{"compound": "BiSb₃Te₆", "space_group": "Pm", "system": "2D sheet, 2-layer stack", "method": "PET-MAD-S 1.6+D3(BJ) (machine-learned potential)", "cleaving energy [J m-2]": 0.36}
{"compound": "BiTeI (bismuth telluride iodide)", "space_group": "P3m1", "system": "2D sheet, 3-layer stack", "method": "revPBE+D3(BJ)", "cleaving energy [J m-2]": 0.49}
{"compound": "kawazulite (Bi₂SeTe₂)", "system": "2D sheet, 2-layer stack", "method": "PBE+D3(BJ)", "cleaving energy [J m-2]": 0.44}
{"compound": "3R-WS2", "space_group": "R3m", "system": "sheet, 3 layers", "method": "PET-MAD-S 1.6+D3(BJ) (machine-learned potential)", "cleaving energy [J m-2]": 0.55}
{"compound": "InGaSSe", "space_group": "R3m", "system": "2D sheet, number of layers: 1", "method": "PBE+D3(BJ)", "cleaving energy [J m-2]": 0.31}
{"compound": "TiPI", "space_group": "P3m1", "system": "2D sheet, 4-layer stack", "method": "LDA", "cleaving energy [J m-2]": 0.46}
{"compound": "SrH₄O₃", "space_group": "Pmc2₁", "system": "2D sheet, number of layers: 1", "method": "PBE+D3(BJ)", "cleaving energy [J m-2]": 0.61}
{"compound": "YBiSSe₂", "space_group": "R3m", "system": "2D sheet, 3-layer stack", "method": "LDA", "cleaving energy [J m-2]": 0.41}